First-principles data

formula; symmetry; case; theory; remark; highest Γ-point phonon frequency [1/cm]
alpha′-Ag3In; Pm-3m; -; rev-vdW-DF2; without LO-TO splitting; 150
marcasite-type RuSb2; Pnnm, orthorhombic; under biaxial strain of +1.2% in the (001) plane; PBE; without LO-TO splitting; 222